At the r2SCAN meta-GGA level, W2Be2C3 (P63/mmc, hexagonal) shows a modulus of rigidity (G) of 273 GPa and an E-modulus of 640 GPa.

According to r2SCAN meta-GGA, Bi12WMo3Te2O36 (P1, triclinic) has a modulus of rigidity (G) of 52 GPa and an E-modulus of 120 GPa.